Simulation summary

According to HSE06, iridium on the silicon site (IrSi) in 3C-carborundum (F-43m, #216) (q = +1) (remark: from a small supercell, whose images affect the defect strongly) has an Ir-C bond length (4 nearest C atoms) of 1.97 angstrom and an Ir–C stretching force constant for the 4 nearest C neighbors of 12.5 eV/Å².